1. orthorhombic Ta4CrMo (Amm2, No. 38): TM density of states within about 0.2 eV of the Fermi level 0.879 states/eV per atom
2. orthorhombic Ba4Zn3Al (Pmm2, No. 25), +2.25% shear, axes [100] and [001]: BEEF-vdW density of states within about 0.2 eV of the Fermi level 0.808 states/eV per atom